Computed values

Within r²SCAN, crystalline Si3Ge (P-4m2) with 7.5×10²⁰ cm⁻³ of Zn impurities at 6.25% Ge-site occupancy (neutral dopants arranged periodically in an ordered alloy, fixed undoped r2SCAN cell, without spin-orbit interaction) (remark: not checked against measurements) is found to have a valence band maximum relative to the Fermi level in the undoped crystal with the same hole density and a uniform neutralising background of 0.427 eV.